DFT results

[HSE06 on r²SCAN geometries] amorphous InGaZnO4 of low density (4.75 g/cm³), O atom (bonded to 2 In and 1 Ga; to 2 In, 1 Ga and 1 Zn without the defect; 3.16 Å from the defect) at an O vacancy holding two H (charge +2; as one H on metal and a hydroxyl; the missing O was bonded to 1 In and 3 Zn; nearest metals Zn at 1.9 Å, In at 1.9 Å, Zn at 2.0 Å, Zn at 3.1 Å and Zn at 3.2 Å) (remark: such values missed their lab check; a learned potential made the glass): quadrupole coupling C_Q of ¹⁷O = 5.15 MHz